Computed values

a-InGaZnO₄ (cooling rate 270 K/ps), O atom (bonded to 2 In and 1 Zn; 3.92 Å from the defect) at interstitial H (charge -1; as a hydroxyl; nearest metals Ga at 2.3 Å, Ga at 2.3 Å, Zn at 2.4 Å, Zn at 2.5 Å and In at 3.2 Å); DFT (r2SCAN) (remark: such values missed their lab check; a learned potential made the glass; metals trap two of the electrons, and in HSE06 such forms are almost never as stable as charge +1; includes a lasting rearrangement of the glass); quadrupole coupling C_Q of ¹⁷O: -3.38 MHz; field-gradient asymmetry η: 0.53